Calculated properties

| formula | symmetry | system | method | remark | surface energy [J/m^2] |
|---|---|---|---|---|---|
| trigonal Ga2NP | P3m1, no. 156 | (11-20) surface plane, 7.1 Å film | PW91 | doubtful: it includes the strain energy of another functional's geometry | 0.45 |
| MnP-type nickel monosilicide | Pnma, no. 62 | (001) surface plane, 8.3 Å film | PBE | doubtful: it includes the strain energy of another functional's geometry | 1.89 |